{"compound": "CsSe2Yb", "space_group": "P63/mmc, hexagonal", "method": "r²SCAN+rVV10", "5p orbital population per Cs atom (occupied states)": 5.9, "barycentre of the filled part of the Cs 5p band referenced to the Fermi energy [eV]": -8.41, "5d orbital population per Yb atom (occupied states)": 1.9, "4f orbital population per Yb atom (occupied states)": 13.3, "barycentre of the filled part of the Yb 4f band referenced to the Fermi energy [eV]": -1.53, "4p orbital population per Se atom (occupied states)": 4.8}
{"compound": "GaIn5Zr6", "space_group": "Immm, orthorhombic", "method": "r²SCAN", "4d orbital population per Zr atom (occupied states)": 3.1, "barycentre of the filled part of the Zr 4d band referenced to the Fermi energy [eV]": -1.60, "5s orbital population per In atom (occupied states)": 1.1, "barycentre of the filled part of the In 5s band referenced to the Fermi energy [eV]": -6.18, "5p orbital population per In atom (occupied states)": 2.3, "barycentre of the filled part of the In 5p band referenced to the Fermi energy [eV]": -2.80}
{"compound": "InO8PaV2", "space_group": "I-4, tetragonal", "method": "r²SCAN", "5f orbital population per Pa atom (occupied states)": 1.4, "occupied Pa 5f band center relative to the valence band maximum [eV]": -4.50, "3d orbital population per V atom (occupied states)": 3.0, "occupied V 3d band center relative to the valence band maximum [eV]": -4.45, "2p orbital population per O atom (occupied states)": 4.8, "occupied O 2p band center relative to the valence band maximum [eV]": -4.83}
{"compound": "In2Rh3Sc2", "space_group": "R-3m, rhombohedral", "method": "r²SCAN", "5p orbital population per In atom (occupied states)": 2.1, "barycentre of the filled part of the In 5p band referenced to the Fermi energy [eV]": -2.97}
{"compound": "Ga3V2Zr3", "space_group": "P63/mcm, hexagonal", "method": "r²SCAN", "4p orbital population per Ga atom (occupied states)": 2.5, "barycentre of the filled part of the Ga 4p band referenced to the Fermi energy [eV]": -2.09}
{"compound": "Cs2O7Sb4", "space_group": "P-1, triclinic", "method": "r²SCAN", "2p orbital population per O atom (occupied states)": 5.1, "occupied O 2p band center relative to the valence band maximum [eV]": -2.78}
{"compound": "CrMnFeSi", "space_group": "F-43m", "method": "r²SCAN", "3d orbital population per Cr atom (occupied states)": 5.1, "barycentre of the filled part of the Cr 3d band referenced to the Fermi energy [eV]": -2.70, "3d orbital population per Mn atom (occupied states)": 6.1, "barycentre of the filled part of the Mn 3d band referenced to the Fermi energy [eV]": -2.13, "3d orbital population per Fe atom (occupied states)": 7.0, "barycentre of the filled part of the Fe 3d band referenced to the Fermi energy [eV]": -2.10}
{"compound": "Cs3Sb2I6Br3", "space_group": "P-3m1", "method": "r²SCAN+rVV10", "5p orbital population per Cs atom (occupied states)": 6.0, "occupied Cs 5p band center relative to the valence band maximum [eV]": -7.92, "5s orbital population per Sb atom (occupied states)": 1.9, "occupied Sb 5s band center relative to the valence band maximum [eV]": -8.28, "5p orbital population per Sb atom (occupied states)": 2.4, "5p orbital population per I atom (occupied states)": 5.4}
{"compound": "GaNi5Pt2Si2", "space_group": "P4/mbm, tetragonal", "method": "r²SCAN", "4p orbital population per Ga atom (occupied states)": 2.4, "barycentre of the filled part of the Ga 4p band referenced to the Fermi energy [eV]": -4.39, "3p orbital population per Si atom (occupied states)": 2.9, "barycentre of the filled part of the Si 3p band referenced to the Fermi energy [eV]": -5.57}
{"compound": "ordered Rb0.5Li0.5MnBr3", "space_group": "C2/c, monoclinic", "method": "r²SCAN+U+rVV10", "4p orbital population per Rb atom (occupied states)": 6.0, "occupied Rb 4p band center relative to the valence band maximum [eV]": -9.11, "3d orbital population per Mn atom (occupied states)": 5.2, "occupied Mn 3d band center relative to the valence band maximum [eV]": -3.00, "4p orbital population per Br atom (occupied states)": 5.7, "occupied Br 4p band center relative to the valence band maximum [eV]": -1.51}
{"compound": "La2NiAl7", "space_group": "I41md", "method": "r²SCAN", "5d orbital population per La atom (occupied states)": 2.3, "barycentre of the filled part of the La 5d band referenced to the Fermi energy [eV]": -2.33, "4f orbital population per La atom (occupied states)": 0.2, "barycentre of the filled part of the La 4f band referenced to the Fermi energy [eV]": -1.70, "3d orbital population per Ni atom (occupied states)": 8.9, "barycentre of the filled part of the Ni 3d band referenced to the Fermi energy [eV]": -2.18}
{"compound": "CdTeO3", "space_group": "P21/c", "method": "r²SCAN", "2p orbital population per O atom (occupied states)": 5.1, "occupied O 2p band center relative to the valence band maximum [eV]": -2.54}
{"compound": "Sb3ScY2", "space_group": "C2/m, monoclinic", "method": "r²SCAN+rVV10", "4d orbital population per Y atom (occupied states)": 2.0, "3d orbital population per Sc atom (occupied states)": 1.7, "barycentre of the filled part of the Sc 3d band referenced to the Fermi energy [eV]": -2.07, "5s orbital population per Sb atom (occupied states)": 1.5, "barycentre of the filled part of the Sb 5s band referenced to the Fermi energy [eV]": -9.19, "5p orbital population per Sb atom (occupied states)": 3.9}
{"compound": "Sr2AlNbO6", "space_group": "Fm-3m", "method": "r²SCAN", "3p orbital population per Al atom (occupied states)": 0.7, "occupied Al 3p band center relative to the valence band maximum [eV]": -4.06, "4d orbital population per Nb atom (occupied states)": 2.6, "occupied Nb 4d band center relative to the valence band maximum [eV]": -3.86, "2p orbital population per O atom (occupied states)": 5.1, "occupied O 2p band center relative to the valence band maximum [eV]": -2.32}
{"compound": "InO4Rb2Sc", "space_group": "P-3m1, trigonal", "method": "r²SCAN", "5p orbital population per In atom (occupied states)": 0.8, "occupied In 5p band center relative to the valence band maximum [eV]": -2.37, "2p orbital population per O atom (occupied states)": 5.1, "occupied O 2p band center relative to the valence band maximum [eV]": -1.32}
{"compound": "MnRh6Sn", "space_group": "P4/mmm", "method": "r²SCAN", "3d orbital population per Mn atom (occupied states)": 5.5, "barycentre of the filled part of the Mn 3d band referenced to the Fermi energy [eV]": -2.82, "4d orbital population per Rh atom (occupied states)": 8.3, "barycentre of the filled part of the Rh 4d band referenced to the Fermi energy [eV]": -2.67, "5s orbital population per Sn atom (occupied states)": 1.3, "barycentre of the filled part of the Sn 5s band referenced to the Fermi energy [eV]": -8.59}
{"compound": "RbCoOs2O8", "space_group": "C2/m", "method": "r²SCAN+U", "4p orbital population per Rb atom (occupied states)": 6.0, "barycentre of the filled part of the Rb 4p band referenced to the Fermi energy [eV]": -10.90, "3d orbital population per Co atom (occupied states)": 7.1, "barycentre of the filled part of the Co 3d band referenced to the Fermi energy [eV]": -4.05, "5d orbital population per Os atom (occupied states)": 5.0, "barycentre of the filled part of the Os 5d band referenced to the Fermi energy [eV]": -6.90}
{"compound": "Ga3PtY2", "space_group": "Cm, monoclinic", "method": "r²SCAN", "4p orbital population per Ga atom (occupied states)": 2.3, "barycentre of the filled part of the Ga 4p band referenced to the Fermi energy [eV]": -2.93}
{"compound": "InLa2Pd3Zn4", "space_group": "P-4m2, tetragonal", "method": "r²SCAN", "3d orbital population per Zn atom (occupied states)": 10, "barycentre of the filled part of the Zn 3d band referenced to the Fermi energy [eV]": -7.40, "5s orbital population per In atom (occupied states)": 1.4, "barycentre of the filled part of the In 5s band referenced to the Fermi energy [eV]": -5.82, "5p orbital population per In atom (occupied states)": 2.7, "barycentre of the filled part of the In 5p band referenced to the Fermi energy [eV]": -2.71}
{"compound": "AgInGeO4", "space_group": "I-4", "method": "r²SCAN", "4d orbital population per Ag atom (occupied states)": 9.9, "occupied Ag 4d band center relative to the valence band maximum [eV]": -1.29, "5s orbital population per In atom (occupied states)": 0.5, "occupied In 5s band center relative to the valence band maximum [eV]": -5.77, "5p orbital population per In atom (occupied states)": 0.7, "occupied In 5p band center relative to the valence band maximum [eV]": -3.86}
{"compound": "Mn3FeCo4", "space_group": "P4/mmm", "method": "r²SCAN", "3d orbital population per Mn atom (occupied states)": 5.8, "barycentre of the filled part of the Mn 3d band referenced to the Fermi energy [eV]": -2.07, "3d orbital population per Fe atom (occupied states)": 6.7, "barycentre of the filled part of the Fe 3d band referenced to the Fermi energy [eV]": -2.88, "3d orbital population per Co atom (occupied states)": 7.8, "barycentre of the filled part of the Co 3d band referenced to the Fermi energy [eV]": -1.93}
{"compound": "CrPd6Sb", "space_group": "P4/mmm", "method": "r²SCAN", "3d orbital population per Cr atom (occupied states)": 4.8, "barycentre of the filled part of the Cr 3d band referenced to the Fermi energy [eV]": -1.68, "4d orbital population per Pd atom (occupied states)": 9.4, "barycentre of the filled part of the Pd 4d band referenced to the Fermi energy [eV]": -2.81, "5s orbital population per Sb atom (occupied states)": 1.6, "barycentre of the filled part of the Sb 5s band referenced to the Fermi energy [eV]": -9.99}
{"compound": "Ga2MnNb", "space_group": "P4/mmm, tetragonal", "method": "r²SCAN", "4p orbital population per Ga atom (occupied states)": 2.3, "barycentre of the filled part of the Ga 4p band referenced to the Fermi energy [eV]": -3.86}
{"compound": "MgPd2Sc", "space_group": "Fm-3m, cubic", "method": "r²SCAN", "3d orbital population per Sc atom (occupied states)": 1.8, "barycentre of the filled part of the Sc 3d band referenced to the Fermi energy [eV]": -2.59, "4d orbital population per Pd atom (occupied states)": 9.4, "barycentre of the filled part of the Pd 4d band referenced to the Fermi energy [eV]": -3.49}